First-principles data

Within SevenNet-0 (machine-learned potential), a (112̄0) slab of Co1 O2 Pt1 [R3̄m] (8.4-Å-thick slab) is found to have a specific surface energy of 0.55 J/m².
Within EAM (force field), the (001) surface of Fe3Ni2 [C2/m] (5.5 Å film) is found to have a specific surface energy of 1.97 J/m².
The (10-10) surface of PtAu [R-3m] (4.9 Å film) was studied in MACE-MPA-0 (machine-learned potential), where its specific surface energy equals 1.17 J/m².
Within PET-OMat-S (machine-learned potential), the (110) surface of FeCo3B2 [Fmm2] (5.5 Å film) is found to have a specific surface energy of 2.64 J/m².
Within DFT-PBE, a (110) slab of vacancy-ordered double perovskite cesium hexachloroplumbate(IV) (7.7-Å-thick slab) is found to have a specific surface energy of 0.07 J/m².
A (111) slab of Au (gold) (9.6-Å-thick slab) was studied in DFT-PBE, where its specific surface energy equals 0.74 J/m². In the lab, Au (fcc, Fm-3m) shows a mean surface energy of 1.4 J/m² (solid surface tension).
A (101̄0) slab of ε-tantalum nitride [P6̄2m] (16.5-Å-thick slab) was studied in DFT-PBEsol, where its specific surface energy equals 2.99 J/m².
A (112̄0) slab of Cu1 Zn1 [R3̄m] (3.9-Å-thick slab) was studied in MACE-MPA-0 (machine-learned potential), where its specific surface energy equals 1.13 J/m².